| Compound | Symmetry | Case | Method | Result | expt. |
|---|---|---|---|---|---|
| Fe₄ErSi₂ | No. 58 | no spin | r2SCAN | volume 12.8 Å³ per atom | - |
| manganese arsenide | No. 194 | - | r2SCAN | density 6.04 g/cm³; energy above competing phases 36 meV/atom; cohesive energy 3.46 eV/atom; states at Fermi level 0.33 per eV per atom | MnAs (phase not stated): density 6.18 g/cm³ (hexagonal) |